{"compound": "hexagonal Cr₂N", "method": "DFT (PBEsol)", "DOS within ~0.2 eV of EF [states/eV per atom]": 1.015}
{"compound": "Y₂Hf₃C₄P", "space_group": "R3m, #160", "system": "in the Sc₂Hf₃C₄P lattice", "method": "DFT (PBEsol)", "DOS within ~0.2 eV of EF [states/eV per atom]": 0.281}
{"compound": "TaNb₃VN₅", "space_group": "R3m, #160", "method": "TPSS", "DOS within ~0.2 eV of EF [states/eV per atom]": 0.547}
{"compound": "RbCuAlN2", "space_group": "P-4m2", "system": "+1.5% biaxial strain in the (001) plane", "method": "DFT-LDA", "DOS within ~0.2 eV of EF [states/eV per atom]": 0.600}
{"compound": "AgZn", "space_group": "R3̄m, #166", "method": "DFT (PBEsol)", "DOS within ~0.2 eV of EF [states/eV per atom]": 0.281, "total-energy difference E − E_P4/mmm [meV per atom]": 17.89}
{"compound": "CuInBr₄", "space_group": "P3m1, #156", "method": "r²SCAN+D4", "DOS within ~0.2 eV of EF [states/eV per atom]": 0.937, "spin polarization near EF [%]": -44.08, "maximum local spin moment [μ_B]": 0.375}
{"compound": "B1 TiC", "system": "+0.75% equibiaxial strain in (001)", "method": "DFT (PBEsol)", "DOS within ~0.2 eV of EF [states/eV per atom]": 0.151, "Fermi-surface average of vF [10⁵ m/s]": 5.616, "total energy per atom referenced to zero strain [meV per atom]": 2.000, "mean in-plane stress σ∥ (positive = tensile) [GPa]": 4.402}
{"compound": "SrPd₂As₂", "space_group": "I4/mmm, #139", "system": "(001) biaxial strain, ε∥ = +3%, ε⊥ = 0", "method": "r2SCAN meta-GGA", "remark": "doubtful: the k-mesh, or the interpolation on it, may be too coarse", "DOS within ~0.2 eV of EF [states/eV per atom]": 0.407}